Calculated properties

[r²SCAN] amorphous In-Ga-O with In:Ga = 2:1, O atom (bonded to 1 In and 3 Ga; to 1 In and 2 Ga without the defect; 3.05 Å from the defect) at interstitial H (charge -1; as a hydroxyl; nearest metals In at 2.4 Å, Ga at 2.4 Å, In at 2.6 Å, In at 2.6 Å and In at 3.1 Å) (remark: not checked against measurements; a learned potential made the glass; metals trap two of the electrons, and in HSE06 such forms are almost never as stable as charge +1; includes a lasting rearrangement of the glass; without the cell's charged background, about 0.2 eV higher per unit of positive charge; with the core hole its sign may differ): initial-state O 1s core-level shift (CLS) from the mean O binding energy in the defect-free film = 0.46 eV, initial-state O 1s core-level shift (CLS) from the same atom's binding energy in the pristine structure = 0.02 eV
[r²SCAN] InGaZnO₄ with an amorphous structure, Ga atom (neighbours O at 1.83, 1.86 and 1.88 Å; H at 1.56 Å; nearest metal Ga at 2.93 Å; 1.56 Å from the defect) at an O vacancy holding one H (charge -1; as H on metal; the missing O was bonded to 1 In, 2 Ga and 1 Zn; nearest metals Ga at 1.5 Å, Zn at 1.7 Å, In at 2.4 Å, Ga at 2.5 Å and Ga at 2.9 Å) (remark: not checked against measurements; a learned potential made the glass; it may ionize in a larger cell; metals trap two of the electrons, and in HSE06 such forms are almost never as stable as charge +1; without the cell's charged background, about 0.2 eV higher per unit of positive charge; with the core hole its sign may differ): initial-state Ga 1s core-level shift (CLS) from the mean Ga binding energy in the defect-free film = -0.44 eV, initial-state Ga 1s core-level shift (CLS) from the same atom's binding energy in the pristine structure = -0.59 eV
[r²SCAN+rVV10] bare α-Al2O3(0001), reaction AlCl3(py)* + pyridine(g) → AlCl3(py)2* (py = pyridine) at a top Al atom (originally bonded to 3 O), 1.37 nm² cell (remark: not checked against measurements; a state may be metastable; crowded by its periodic images): reaction energy for uptake of the ligand = -0.75 eV
[LAK ΔSCF on r²SCAN geometries] a-InGaZnO (In:Ga:Zn = 2:1:3), O atom (of a hydroxyl; neighbours Zn at 2.06 Å (which has 4 O), In at 2.28 Å (5 O), In at 2.38 Å (5 O); H at 0.981 Å; 0.98 Å from the defect) at interstitial H (charge +1; as a hydroxyl; nearest metals Zn at 2.4 Å, In at 2.7 Å, In at 2.7 Å, Zn at 2.9 Å and Zn at 3.0 Å) (remark: a learned potential made the glass; without the cell's charged background, about 0.2 eV higher per unit of positive charge): oxygen 1s core-level binding energy minus its mean value in the film without defects = 1.63 eV
[rev-vdW-DF2 with HSE06 band edges] zircon (ZrSiO₄), Ca at the Si position, with the pure elements as reservoirs (remark: not converged with the cell's size; not checked against measurements): formation energy for E_F in the middle of the band gap = 4.94 eV, lowest-formation-energy charge state at midgap = -2 e
[r²SCAN+rVV10//rev-vdW-DF2] reaction Rh(cod)(Cp)* → Rh(Cp)* + cod* on Rh(111) precovered with 10.2 H per nm², 1.57 nm² cell, cod: 1,5-cyclooctadiene (remark: the same calculation in rev-vdW-DF2 missed its lab check on clean surfaces' barriers; any barrier to entering the layer is left out; DFT didn't follow the whole path; the slab's lower magnetic state isn't used): apparent activation energy relative to the gas-phase reactant = -0.06 eV
[PBEsol on HSE06 geometries] wurtzite aluminum nitride (P6₃mc), Ga at the Al position neighboring Li at the Al position, charge -1, spin 1/2, about Cs symmetry, nucleus: Ga with 4 N at 1.92 to 1.97 Å, part of the defect, 1.93 Å from the atom with the most spin: ⁶⁹Ga quadrupolar coupling constant C_Q = 17.0 MHz, Voronoi atomic spin population ρ = -0.002 electrons
[TASK] Zn_Hf near the a-HfO₂/a-InGa₃Zn₂O₈ interface, 2.5 Å into the amorphous HfO2 from interface 2, at a site bonded to 6 O (remark: one site in one model; one charge is only metastable; the glass itself may hold the carrier; includes a wider rearrangement of the stack; involves a charge at which the stack's own anions bond to each other; not converged with the cell's size; the same calculation in HSE06 missed its lab check): (+1/0) charge transition level above the VBM of amorphous InGa₃Zn₂O₈ = -0.22 eV
[r²SCAN on HSE06 geometries] wurtzite GaN (P63mc), W on Ga's site, charge +1, spin 1, about C3v symmetry, nucleus: N with 4 Ga at 1.94 to 1.95 Å, 4.99 Å from the atom with the most spin, mean of 3 alike (remark: in a test radical the isotropic part was over 25% off the all-electron value): isotropic ¹⁴N hfcc = 1.23 MHz, nitrogen-14 anisotropic hyperfine parameter (A∥ − a)/2 = 0.14 MHz
[r²SCAN with half a core hole] amorphous In-Zn-O with In:Zn = 1:3, O atom (neighbours Zn at 1.89 Å (which has 3 O), Zn at 1.95 Å (4 O), Zn at 1.97 Å (5 O), In at 2.14 Å (5 O); 2.17 Å from the defect) at an O vacancy (charge 0; the missing O was bonded to 1 In and 3 Zn; nearest metals In at 1.7 Å, Zn at 1.8 Å, Zn at 2.1 Å, Zn at 2.5 Å and In at 3.3 Å), 1 eV broadening, energy scale calibrated to ZnO's measured peak (remark: such values missed their lab check; a learned potential made the glass; it may ionize in a larger cell): oxygen K-edge XAS onset (0.25 Mb cross-section threshold) = 531.40 eV, O K-edge absorption centroid position in the 528–548 eV window = 539.16 eV, energy position of peak 1 of 3 in the O K-edge X-ray absorption near-edge structure = 535.0 eV, energy of the 2nd of 3 peaks in the O K-edge XANES = 536.6 eV, energy position of peak 3 of 3 in the O K-edge absorption spectrum = 542.8 eV
[ωB97M-V/C-PCM//B3LYP-D4] Si–N bond breaking mediated by two HF in the SiCN model compound Si(CH₃)₃-NHSiH₃ in water, 3 further explicit waters, etchant at 1 mol/L, its parts already together, associative path (remark: this method missed its lab check; ωB97M-V's Si-N barriers are far below those from measured etch rates): largest free energy barrier at 25 °C measured from the reactants or any preceding minimum = 38.8 kJ mol⁻¹, common logarithm of the transition-state theory (TST) rate per bond per second with 1 molar pre-associated etchant at 25 °C = 6.0
[r²SCAN+rVV10] O2 adsorbed on TiN(111), with a full layer of F in the places of the next N, coverage 1.08 per nm², intact (remark: not checked against measurements; an idealized termination; a bond of the surface opens): adsorption energy (negative if bound) = -2.47 eV
[r²SCAN+rVV10//rev-vdW-DF2] solid Fe(C8H13O3)3 (C8H13O3 has SMILES CC([O-])=CC(=O)OC(C)(C)C), molecular crystal, space group P21/c, 4 formula units per primitive cell (remark: the same calculation in rev-vdW-DF2 missed its lab check on differences between like compounds): electronic energy change on sublimation (no vibrational terms) = 168.7 kJ mol⁻¹, subl. enthalpy (298 K, ΔE_static − 2RT approximation) = 163.8 kJ mol⁻¹
[HSE06 on r²SCAN geometries] amorphous Ga-Zn-O with Ga:Zn = 5:1, Ga atom (neighbours O at 1.88, 1.90, 1.94 and 1.97 Å; H at 1.74 Å; nearest metal Ga at 2.93 Å; 1.74 Å from the defect) at an O vacancy holding two H (charge 0; as two H on metals; the missing O was bonded to 3 Ga; nearest metals Ga at 1.7 Å, Ga at 1.9 Å, Ga at 2.1 Å, Zn at 2.9 Å and Ga at 3.0 Å) (remark: such values missed their lab check; a learned potential made the glass): ⁷¹Ga quadrupole coupling constant (C_Q) = 22.6 MHz, quadrupole asymmetry parameter η = 0.43
[r²SCAN ΔSCF on r²SCAN+rVV10 geometries] clean Pd(111), N atom (in NH2; bonded to 2 H, and to 2 Pd of the surface) of the adsorbed product of the step NH3 → NH2* + H* (NH3 dissociates at a bond to H), coverage 0.95 per nm² (remark: the product may have lower forms): N 1s core-level binding energy relative to E_F (calibrated against one experimental peak) = 397.73 eV
[r²SCAN+rVV10] wurtzite-structure GaN containing 8.33 at.% calcium and 8.33 at.% silicon relative to total cations, (0001) film at 0% biaxial strain, one quasi-random Ga40Ca4Si4N48 cell: mean q_B(Ga) = 1.66 e, mean q_B(Ca) = 1.44 e, mean q_B(Si) = 3.12 e, mean q_B(N) = -1.76 e
[rev-vdW-DF2] H atom on hexafluoroacetylacetonate-precovered Ir(211), 1.6 hfac per nm², 1.82 nm² cell, hfac: hexafluoroacetylacetonate: d(H_ads–Ir_surf), shortest = 1.80 Å
[ωB97M-V/C-PCM//B3LYP-D4] the aqueous cleavage of the Si-Ge bond of Si(GeH3)(OH)2-GeH3 (a cluster model of SiGe) by OH⁻, 2 further explicit waters, etchant at 1 mol/L, associative path (remark: this method missed its lab check; ωB97M-V's barriers for Ge and SiGe are far above those from measured etch rates): largest free energy barrier at 25 °C measured from the reactants or any preceding minimum = 50.2 kJ mol⁻¹, decadic logarithm of the Eyring–Polanyi rate per bond in s⁻¹ at 25 °C with etchant at 1 mol dm⁻³ = 4.0
[DD-r²SCAN] rutile TiO2 (P42/mnm), Pt on Ti's site, net spin 0 μB at charge 0 and 1 μB at charge -1 (remark: depends on the cell's size; such values missed their lab check): reorganisation energy λ for q = 0, starting at the q = -1 equilibrium geometry = 0.74 eV, S_HR in charge state 0, from the geometry of charge state -1 = 16, energy of the effective phonon mode at charge 0, 1D configuration coordinate for the 0/-1 transition = 36 meV, energy of the effective phonon mode at charge -1, 1D configuration coordinate for the 0/-1 transition = 29 meV
[DD-r²SCAN] monoclinic hafnia, Si at the Hf position neighboring the Li interstitial, in its lowest form at each charge (remark: not checked against measurements): lowest principal value of the force dipole tensor at defect charge q = +1, Fermi level at the top of the valence band (positive when it dilates the crystal) = -20.6 eV, intermediate principal component of the defect elastic dipole in charge state +1, Fermi energy at the valence-band maximum, positive for a defect that expands the host = -4.8 eV, most positive principal value of the elastic dipole tensor for charge state +1, Fermi level pinned at the VBM (positive for an expansive defect) = 4.5 eV
[transition-state theory on rev-vdW-DF2//r²SCAN+rVV10] clean Si(111)-2×2 with adatoms, reaction In(CH3)3(g) → In(CH3)2* + CH3* (dissociative adsorption; In(CH3)2 goes to the Si rest atom and CH3 to the Si adatom) at an adatom and the nearest rest atom (bare Si and bare Si), 1.54 nm² cell (remark: r2SCAN+rVV10 missed its lab check on barriers): log10 k_ads→TS (k in s⁻¹) at 400 °C = 12.0, log10 k_ads→TS (k in s⁻¹) at 600 °C = 12.1, log10 k_ads→TS (k in s⁻¹) at 800 °C = 12.2, log10 k_ads→TS (k in s⁻¹) at 1000 °C = 12.2
[r²SCAN+rVV10] silicon adatom on tantalum (100) (remark: this method missed its lab check on barriers): minimum activation energy for surface diffusion by hopping = 2.459 eV, surface exchange barrier = 2.583 eV
[r²SCAN+rVV10] Mn-for-Al substitution at the NiAl(110)‖bilayer-graphene coincidence interface, one solute atom per 1.04 nm², matched at 9:20 surface cells, rotated by 30°, graphene strained by 0.8% and -1.2% (remark: not checked against measurements; an idealized interface, with no sites tried inside the graphene): free surface segregation energy, bulk NiAl substitutional site → NiAl fracture surface (negative when surface-bound) = 0.04 eV
[r²SCAN] TaSi₂ (tantalum disilicide) (P6₂22), freestanding [101̄0]-oriented nanowire, 0.58 nm in diameter,, 15 atoms per repeat, as Ta5Si10, 300 K, current along the wire (remark: not checked against measurements; partly reconstructed from the ideal cut; another spin state competes): ballistic conductance = 1.78 G₀, ballistic conductance per unit area = 0.527 ×10¹⁵ S/m², ballistic G/A as a fraction of the bulk value = 1.48, σ/σ_bulk (same constant τ) = 1.80
[r²SCAN] NbB₂ (niobium diboride) (P6/mmm), vacancy-assisted Os migration, on Nb's site, paired with a vacancy of Nb: net Bader charge of the Os atom in the transition state = -0.26 e, μ(Os) at the transition state = 0 μB, saddle-point relaxation volume = 3.0 Å3, shortest Os-B interatomic distance at the saddle point = 2.13 Å, shortest Os-Nb interatomic distance at the saddle point = 2.63 Å
[PBEsol] NiAl (Pm-3m), adsorbed atomic C on the (110) surface, unreconstructed, with the step along [1-11], on the vicinal (5 4 -1) surface with terraces 10.5 Å wide, one C per 9.9 Å of step, with C at the step, bonded to 1 Ni of the step's edge, 1 Ni of the terrace, 1 Ni of the step's foot and 1 Al of the step's foot (remark: not checked against measurements; on a coarse k-mesh; may be a saddle): energy above the most favorable binding site at the step = 0.29 eV
[rev-vdW-DF2] reaction 4.362 W(s) + N2O(g) → 0.02128 W17O47(s) + 2 W2N(s) (remark: not checked against measurements): electronic energy change of the reaction, ΔE = -4.98 eV, free energy change of the reaction at 200 °C, 1 bar of each gas = -4.14 eV, free energy change of the reaction at 300 °C, 1 bar of each gas = -3.96 eV, free energy change of the reaction at 400 °C, 1 bar of each gas = -3.78 eV
[DD-r²SCAN + one-dimensional multiphonon theory with HSE06 coupling] zinc-blende GaP (F-43m), Os on Ga's site, net spin 2 μB at charge -1 and 3 μB at charge -2 (remark: the spin is unsure; such values missed their lab check badly, and real capture can be far faster): electron-capture cross section of the -1 charge state at 300 K, direct multiphonon process = 9.5e-18 cm²
[r²SCAN] argon at the coincidence interface joining the (111) face of copper to the tantalum-terminated (0001) face of trigonal Ta₂N, substituting on the most compressed Cu site, one solute atom per 0.72 nm², matched at 13:9 surface cells, rotated by 13.9°, Ta2N strained by -1.2% and -1.2% (remark: not checked against measurements; an idealized interface, with no sites tried inside the Ta2N): solute segregation energy, referenced to a substitutional site in bulk Cu (negative values favour segregation) = 0.19 eV
[HISS] C on O's site with added H near the interface of amorphous Al2O3 on β-Ga2O3(-201), 3.4 Å into the β-Ga2O3 from interface 1 (remark: one site in one model; shallow levels aren't counted; the passivant doesn't stay bonded at the defect; includes a wider rearrangement of the stack; a more oxidized form may be more stable): stable charge state at E_F = VBM of β-Ga₂O₃ = 5 e, thermodynamically stable charge state with Fermi level at the conduction band edge of β-Ga₂O₃ = -1 e
[PBEsol on HSE06 geometries] alpha-quartz silicon dioxide, Ga at the Si position neighboring the K interstitial, charge +1, spin 1/2, about C1 symmetry, nucleus: Si with 4 O at 1.59 to 1.63 Å, 3.89 Å from the atom with the most spin (remark: HSE06, which gave the structure, may spread the hole too far): Voronoi atomic spin population ρ = 0.000 electrons
[r²SCAN] RhAl (rhodium aluminide) (Pm3̄m), vacancy-assisted Au migration, on Al's site, paired with a vacancy of Al (remark: not checked against measurements): vacancy–solute binding energy, positive for attraction = -0.11 eV